First-principles data

formula, system, functional, remark, ionisation energy (face with the higher vacuum level) [eV], ionisation energy (face with the lower vacuum level) [eV], electron affinity (face with the higher vacuum level) [eV], electron affinity (face with the lower vacuum level) [eV], theoretical band gap (counting any surface states) [eV]
unsupported 6-cation-layer HfO₂ (101) slab cleaved from the tetragonal P42/nmc phase, "indexed on a 3.6 × 3.6 × 5.2 Å cell, bare, doped with 1 La for Hf and 1 F for O per 45 Å² cell, dopants in the middle layers", r2SCAN+rVV10, not checked against measurements; the doped film is only metastable; the k-mesh can miss a band edge, 7.31, 7.02, 2.82, 2.53, 4.50